formula, symmetry, functional, calculated band-gap energy [eV]
Y₂GeTe₄, "C2/m, #12", HSE06, 1.26